compound, space group, functional, remark, net magnetic moment μ [μB per atom]
MgTiNb₂, "P-3m1, no. 164", r2SCAN, the magnetic order is undecided, 0.00
MgCoC, P2/m, r2SCAN, the magnetic order is undecided, 0.60
BeSnP2, I-42d, r2SCAN, -, 0.00
GaSb₃O₆, "P2₁/c, no. 14", r²SCAN+rVV10, -, 0.00